DFT-PBE gives In₂Ga₃P₅ (C2) (on the lattice of In2Ga3As5) an average nearest-neighbour interatomic distance of 2.525 Å and an average P-site bond length (4 nearest neighbors) of 2.566 Å.
DFT-PBE gives BaCa₂PAs (P4mm) (+1.6% biaxial strain in the (100) plane, other dimensions held) an average nearest-neighbour interatomic distance of 2.899 Å, a distance from phosphorus to the closest atom in its first coordination shell of 2.771 Å and a longest center-to-vertex distance in the P coordination polyhedron of 3.080 Å.
DFT-r2SCAN gives Ti₃IrSi₄ (Pm) (-2.25% uniaxial strain along [100], other dimensions held) an average nearest-neighbour interatomic distance of 2.446 Å, a distance from silicon to the closest atom in its first coordination shell of 2.394 Å and a longest center-to-vertex distance in the Si coordination polyhedron of 2.694 Å.
DFT-PBE gives SnGe₃O₈ (Pmmm) (+3% biaxial strain in the (001) plane, other dimensions held) an average nearest-neighbour interatomic distance of 1.974 Å, a distance from germanium to the closest atom in its first coordination shell of 1.942 Å and a longest center-to-vertex distance in the Ge coordination polyhedron of 2.064 Å.
DFT-PBEsol predicts that Zr2CN (R-3m) (+1.5% biaxial strain in the (0001) plane, other dimensions held) has an average nearest-neighbour interatomic distance of 2.329 Å, a distance from carbon to the closest atom in its first coordination shell of 2.326 Å and a longest center-to-vertex distance in the C coordination polyhedron of 2.326 Å.
DFT-r2SCAN predicts that HfOsSi (P-62m) (+2.4% uniaxial strain along [11-20], other dimensions held) has an average nearest-neighbour interatomic distance of 2.580 Å, a distance from silicon to the closest atom in its first coordination shell of 2.476 Å and a longest center-to-vertex distance in the Si coordination polyhedron of 2.783 Å.
DFT-r2SCAN gives In₃P₂As (I4̄m2) (+1.6% biaxial strain in the (100) plane, other dimensions held) an average nearest-neighbour interatomic distance of 2.601 Å, a distance from arsenic to the closest atom in its first coordination shell of 2.647 Å and a longest center-to-vertex distance in the As coordination polyhedron of 2.657 Å.
DFT-PBE gives NbTi₃O₈ (P2/m) (+1.5% shear strain between [010] and [001]) an average nearest-neighbour interatomic distance of 1.978 Å, a distance from oxygen to the closest atom in its first coordination shell of 1.942 Å and a longest center-to-vertex distance in the O coordination polyhedron of 2.047 Å.